DFT results

Within PBE, the zirconium cobalt germanide Zr4Co7Ge6 (space group Im-3m) (+2.4% biaxial strain in the (111) plane) is found to have a theoretical electronic band gap of 0.00 eV.
the hafnium molybdenum carbide HfMoC2 (space group P4/mmm) was studied in PET-OMat-S (machine-learned potential), where its atomic volume equals 11.4 Å^3/atom.